DFT results

According to RPBE ΔSCF on r²SCAN+rVV10 geometries, a surface Al atom (bonded to 6 Ru and 3 Al, and to F of the adsorbate; 0.1 Å above the adsorbate-free surface's top heavy atom) beside adsorbed atomic F on pristine RuAl (110) facet (surface coverage 1.00 nm⁻²) (remark: its lab check passed, but had no case like this; its calibration, in a metal, may not carry over) has a binding energy of the Al 2p3/2 photoemission line (zero at the Fermi level, calibrated using one measured line) of 72.38 eV.
According to RPBE//rev-vdW-DF2, the reaction CH2OH* → HCHO* + H* on Si-terminated Mo5Si3(110) (remark: not checked against measurements) has a reaction energy at infinite separation of the adsorbed species of -0.83 eV.
At the DFT-r2SCAN level, interstitial nitrogen in an amorphous HfO$_2$ stack between TaN(001) electrodes (2.1 Å from the outermost atomic plane of the electrode at interface 1, 8.0×10¹³ cm⁻²) (remark: one site in one model; only its sign was checked against measurements) shows a ΔΦ$_B$,n (> 0 when the effective work function increases) of 0.13 eV.
At the DFT-r2SCAN level, MgO (Fm-3m) (in tension along [110], other stresses relaxed) (remark: past the first instability in r2SCAN) shows a relative change in volume ΔV/V$_0$ under 17.5% tensile strain of 13.0 %, a relative change in volume ΔV/V$_0$ under 20% tensile strain of 15.1 %, a relative change in volume ΔV/V$_0$ under 22.5% tensile strain of 17.3 %, a relative change in volume ΔV/V$_0$ under 25% tensile strain of 19.6 %, a relative change in volume ΔV/V$_0$ under 27.5% tensile strain of 21.9 % and a relative change in volume ΔV/V$_0$ under 30% tensile strain of 24.4 %.